Y2CrAgC (P4/mmm) was studied in SCAN+rVV10, where its average DOS within approximately ±0.4 eV of the Fermi level equals 0.466 states/eV per atom, its spin polarization around the Fermi energy equals -14.56 % and its maximum local spin moment equals 2.975 μB.
A lithium-on-bismuth substitution in Bi₂O₂Te (I4/mmm, No. 139) (1 out of 10) was studied in SOGGA, where its average DOS within approximately ±0.4 eV of the Fermi level equals 0.223 states/eV per atom.
An indium-on-calcium substitution in CaCuO₂ (P4/mmm, No. 123) (1 out of 8) was studied in r²SCAN+D4, where its average DOS within approximately ±0.4 eV of the Fermi level equals 0.163 states/eV per atom.
Within HSE06, Si₂₇PC₄ (P1, No. 1) (closely spaced impurity pair) is found to have an average DOS within approximately ±0.4 eV of the Fermi level of 0.115 states/eV per atom.
Hf₂Zr₂WC₅ (R3m, No. 160) was studied in r²SCAN+SOC, where its average DOS within approximately ±0.4 eV of the Fermi level equals 0.206 states/eV per atom.
Within optB88-vdW, a tantalum-on-zirconium substitution in Zr₂PdAl (P4/mmm, No. 123) (1 out of 16) is found to have an average DOS within approximately ±0.4 eV of the Fermi level of 0.746 states/eV per atom.
Neutral antisite magnesium on the aluminum sublattice (next to 4 Al and 8 Li) in Li₃MgAl₄ (P-4m2, No. 115) (32-atom supercell) was studied in PBEsol (remark: doubtful: it relaxed to a cell whose proportions differ from the given one's by over 8%), where its average DOS within approximately ±0.4 eV of the Fermi level equals 0.353 states/eV per atom.
A neutral chromium vacancy (next to 4 Cr and 4 V) in VCr₂Mn (F-43m, No. 216) (32-atom supercell) was studied in PBEsol, where its average DOS within approximately ±0.4 eV of the Fermi level equals 0.730 states/eV per atom, its total spin moment m_s of the cell equals 0.000 μB and its maximum local spin moment equals 0.000 μB.
Within OFR2, a neutral lanthanum vacancy in BaLaAl₂Ge₂ (P-3m1, No. 164) (54-atom supercell) is found to have an average DOS within approximately ±0.4 eV of the Fermi level of 0.462 states/eV per atom.
Within BEEF-vdW, Pd₃AgHg₃ (C2/m, No. 12) is found to have an average DOS within approximately ±0.4 eV of the Fermi level of 0.300 states/eV per atom.
A neutral indium vacancy (site 2 of 2) in Au₁₂CuIn₃ (P4/mmm, No. 123) (32-atom supercell) was studied in r²SCAN+rVV10, where its average DOS within approximately ±0.4 eV of the Fermi level equals 0.290 states/eV per atom.
The neutral hydrogen interstitial in La₂CuZn₄Ga₃ (P-4m2, No. 115) (30-atom supercell) was studied in r2SCAN, where its average DOS within approximately ±0.4 eV of the Fermi level equals 0.369 states/eV per atom.
Within r²SCAN+rVV10, a neutral gold vacancy in VAu (P4/nmm, No. 129) (32-atom supercell) is found to have an average DOS within approximately ±0.4 eV of the Fermi level of 1.047 states/eV per atom.
Within OFR2, an oxygen-on-carbon substitution in 211 MAX phase V₂AlC (1 out of 8) is found to have an average DOS within approximately ±0.4 eV of the Fermi level of 0.585 states/eV per atom.
Mg substituting for Si in orthorhombic PtSi (Pnma) (1 in 16) was studied in r2SCAN, where its average DOS within approximately ±0.4 eV of the Fermi level equals 0.213 states/eV per atom.
Within PBEsol, Ir₆Zn₃Al₂Ga (Cmmm, No. 65) is found to have an average DOS within approximately ±0.4 eV of the Fermi level of 0.296 states/eV per atom, a VRH shear modulus G of 115.5 GPa, a Young's modulus (Voigt–Reuss–Hill average) of 299.2 GPa, a Γ-point frequency of the computational cell's topmost phonon branch of 352.8 cm^-1, an Ir₂ZnAl–Ir₂ZnGa mixing energy (P4/mmm endmembers as reference) of 0.034 meV per atom and a Poisson's ratio (Voigt–Reuss–Hill average) of 0.295.